Calculated properties

When C on O's site next to a vacancy of O in monoclinic ZrO2 (space group P21/c) (charge +1, spin 1/2, on the O site with 4 Zr at a mean 2.21 Å and the O site with 3 Zr at a mean 2.09 Å, about C1 symmetry, nucleus: Zr with 6 O at 2.06 to 2.32 Å and 1 C at 2.39 Å, 2.39 Å from the atom with the most spin) is calculated with HSE06 (remark: this charge is never the stable one; the isotropic part is numerically unsure by about 3 MHz; the isotropic part lacks core polarization), the ⁹¹Zr principal hyperfine coupling constant of smallest magnitude is -12.2 MHz, the zirconium-91 principal hyperfine coupling (intermediate in magnitude) is -14.4 MHz and the A(⁹¹Zr) principal value (largest in magnitude) is -30.8 MHz.